Calculated properties

the Bethe-Salpeter equation for an X-ray absorption spectrum (on r2SCAN's bands) run on La2SiO5 (C2/c) (remark: at one of O's 5 sites) finished: cross-section at the first peak of the O K edge by the Bethe-Salpeter equation = 2.13 Mb
the Bethe-Salpeter equation for an X-ray absorption spectrum (on r2SCAN's bands) run on Ba4CaCu2O6(CO3) (Pmm2) finished: cross-section at the first peak of the O K edge by the Bethe-Salpeter equation = 1.68 Mb
the Bethe-Salpeter equation for an X-ray absorption spectrum (on r2SCAN's bands) run on rhombohedral SrZr(BO₃)₂ (#148) finished: cross-section at the first peak of the O K edge by the Bethe-Salpeter equation = 1.13 Mb
the Bethe-Salpeter equation for an X-ray absorption spectrum (on r2SCAN's bands) run on Ruddlesden–Popper Sr₃Ti₂O₇ (#139), element: O, site: O1 (remark: at one of O's 3 sites) finished: cross-section at the first peak of the O K edge by the Bethe-Salpeter equation = 1.85 Mb
the Bethe-Salpeter equation for an X-ray absorption spectrum (on r2SCAN's bands) run on monoclinic Tl₂Ti₂O₅ (#12), element: O, site: O3 (remark: at one of O's 3 sites) finished: cross-section at the first peak of the O K edge by the Bethe-Salpeter equation = 2.05 Mb
the Bethe-Salpeter equation for an X-ray absorption spectrum (on r2SCAN's bands) run on triclinic Hf₃SnO₈ (#1) (remark: at one of O's 8 sites) finished: cross-section at the first peak of the O K edge by the Bethe-Salpeter equation = 1.39 Mb
the Bethe-Salpeter equation for an X-ray absorption spectrum (on r2SCAN's bands) run on orthorhombic LaSb₃O₉ (#63) (remark: at one of O's 4 sites) finished: cross-section at the first peak of the O K edge by the Bethe-Salpeter equation = 1.47 Mb
the Bethe-Salpeter equation for an X-ray absorption spectrum (on r2SCAN's bands) run on cubic Mg₆GeO₈ (#225) finished: cross-section at the first peak of the O K edge by the Bethe-Salpeter equation = 0.87 Mb
the Bethe-Salpeter equation for an X-ray absorption spectrum (on r2SCAN's bands) run on monoclinic Ce₃Th₄O₁₄ (#12) (remark: at one of O's 4 sites) finished: cross-section at the first peak of the O K edge by the Bethe-Salpeter equation = 1.15 Mb
the Bethe-Salpeter equation for an X-ray absorption spectrum (on r2SCAN's bands) run on α-SrGeO₃ (remark: at one of O's 5 sites) finished: cross-section at the first peak of the O K edge by the Bethe-Salpeter equation = 1.77 Mb
the Bethe-Salpeter equation for an X-ray absorption spectrum (on r2SCAN's bands) run on monoclinic LuYO₂(O₂) (#8) (remark: at one of O's 4 sites) finished: cross-section at the first peak of the O K edge by the Bethe-Salpeter equation = 1.90 Mb
the Bethe-Salpeter equation for an X-ray absorption spectrum (on r2SCAN's bands) run on triclinic Al₄SiO₈ (#2), element: O finished: cross-section at the first peak of the O K edge by the Bethe-Salpeter equation = 1.81 Mb